At the transition-state theory on optB88-vdW//r2SCAN+rVV10 level, the reaction N-H* + TiI4 → N-TiI3* + HI on NH₂/NH-terminated amorphous Si₃N₄ (4.3 NH₂/nm², 4.3 NH/nm²) (1.16 nm² surface unit cell, gas-phase pressure of 10 Pa) (remark: not checked against measurements; its edge-sharing tetrahedra may be unusually reactive; one patch of a glass that a learned potential made; other bonds change too; the adsorbed by-product has given its proton to another atom; the slab has a lower form) shows an Arrhenius activation energy for desorption of the gaseous product at 250 °C of 0.82 eV and a common logarithm of k_des in s⁻¹ for the volatile product at 250 °C of 7.9.

According to transition-state theory on optB88-vdW//r2SCAN+rVV10, the reaction OH* + tBuCOOH → O2CtBu* + H2O (tBuCOOH = pivalic acid) on a-HfO₂ slab with 6.7 surface OH per nm² (1.19 nm² surface unit cell, gas-phase pressure of 10 Pa) (remark: not checked against measurements; an upper limit; one patch of a glass that a learned potential made; other bonds change too; with estimated vibrations) has an Arrhenius activation energy for desorption of the gaseous product at 250 °C of 0.97 eV and a common logarithm of k_des in s⁻¹ for the volatile product at 250 °C of 6.7.

At the transition-state theory on ωB97M-V//r2SCAN+rVV10 level, the reaction [C4H12NSi]* + Ru(tmm)(CO)3 → [C4H12NSi]Ru(tmm)(CO)2* + CO (Ru(tmm)(CO)3 = tricarbonyl(trimethylenemethane)ruthenium) at a full inhibitor layer of bis(dimethylamino)dimethylsilane (bound by SiMe2(NMe2)2 + H* → SiC4H12N* + C2H7N; 0.7 per nm²) on methylated amorphous SiO₂ with 2.8 Si-CH₃/nm² and 1.4 OH/nm² (model of SiOCH) (1.45 nm² surface unit cell, gas-phase pressure of 10 Pa) (remark: not checked against measurements; one patch of a glass that a learned potential made; the slab may have a lower form; with estimated vibrations) shows an Arrhenius activation energy for desorption of the gaseous product at 250 °C of 0.16 eV and a common logarithm of k_des in s⁻¹ for the volatile product at 250 °C of 12.4.

At the transition-state theory on rev-vdW-DF2//r2SCAN+rVV10 level, the reaction O-H* + SiPh(OMe)3 → O-SiPh(OMe)2* + MeOH (SiPh(OMe)3 = trimethoxy(phenyl)silane) on a-Al₂O₃ slab with 7.2 surface OH per nm² (2.22 nm² surface unit cell, gas-phase pressure of 10 Pa) (remark: not checked against measurements; one patch of a glass that a learned potential made; the slab has a lower form; with estimated vibrations) shows an Arrhenius activation energy for desorption of the gaseous product at 250 °C of 0.68 eV and a common logarithm of k_des in s⁻¹ for the volatile product at 250 °C of 10.1.